crystal	symmetry	functional	magnetic moment per atom [Bohr magnetons per atom]
orthorhombic Ca$_{4}$Ga$_{3}$Si$_{5}$	Pmm2	GGA-PBEsol	0.0